First-principles data

Calculations on a Hf atom (bonded to 7 O at 2.04 to 2.27 Å; bonded to the added O; 3.2 Å into the amorphous HfO2 from the electrode's outer plane) at interstitial O (1.5 Å into the amorphous HfO2 from the electrode's outer plane) in a stack of amorphous HfO₂ layer between (001)-oriented TiN electrodes with an additional 5.2 oxygen atoms per square nanometre with r²SCAN ΔSCF (remark: atoms' shifts narrowly missed their lab check; one small model of the interface; the stack has a lower, rebuilt form; includes a wider rearrangement of the stack; atoms move off their sites; the frozen core made Hf's shifts 21% too large in test molecules) yield a Hf 4f BE shift vs. the same atom without the defect of -0.15 eV.